| formula | system | functional | remark | vertical detachment energy of the anion [eV] |
|---|---|---|---|---|
| gaseous Zn(dmae)2 | name: bis(2-dimethylaminoethoxo)zinc | ωB97M-V//ωB97X-D3(BJ) | not checked against measurements; the ion is at best metastable | 0.60 |